Simulation summary

AgCs7Pb8 (No. 205) by r2SCAN+rVV10 → density 5.95 g/cm3, energy relative to competing phases 30 meV per atom, atomisation energy per atom 2.42 eV per atom
La2Ti4O11 (P21) by r²SCAN → shear modulus of elasticity 67 GPa, Young's modulus 177 GPa
Cu2GaO4Rh (No. 164), temperature: 300 by HSE → HSE06 BTE lattice thermal conductivity κL in the best-conducting direction at 300 K 47.37 W/(m·K), average isotopically pure lattice thermal conductivity at 300 K (BTE, HSE06) 40.13 W/(m·K), relative weight of the four-phonon channel in the scattering of phonons that carry heat, from HSE06-based Boltzmann transport at 300 K 8.4 %, thermal-conductivity-weighted median phonon mean free path at 300 K from HSE06 BTE calculations 142.4 nm, lattice contribution to the a-axis thermal conductivity at 300 K (HSE06 + BTE) 35.27 W/(m·K), bb component of the lattice thermal conductivity tensor at 300 K (BTE with HSE06 force constants) 35.27 W/(m·K)
BGe2Os3Sc3(20-21) surface (No. 174) by r²SCAN → surface energy 2.03 J m-2
Mo2O3 (molybdenum sesquioxide) (No. 167) by r2SCAN+U → density 6.62 g/cm3, energy relative to competing phases -79 meV per atom
SbScTe3(0001) surface (No. 148) by r2SCAN+D4 → surface energy 0.22 J m-2
O6RuSb2 (No. 136) by r²SCAN → ΔHf -1.31 eV per atom
Pt3RhW2 (No. 8) by r²SCAN → magnetization M 0.00 μ_B/atom